Simulation summary

[DFT-LDA] lead metatantalate (No. 162): Debye characteristic temperature from elastic data = 326.0 K